DFT results

1. amorphous InGaZnO4, O atom (neighbours Ga at 1.81 Å (which has 4 O), Ga at 1.81 Å (4 O), In at 2.46 Å (5 O); 2.62 Å from the defect) at interstitial H (charge -1; as H on metal; nearest metals In at 1.9 Å, In at 2.0 Å, Ga at 3.2 Å, Ga at 3.3 Å and Ga at 3.4 Å): r2SCAN ΔSCF (remark: not checked against measurements; a learned potential made the glass; usually not the lowest form at this charge; includes a lasting rearrangement of the glass; without the cell's charged background, about 0.2 eV higher per unit of positive charge) ΔBE(O 1s) relative to the O mean in the defect-free film 0.18 eV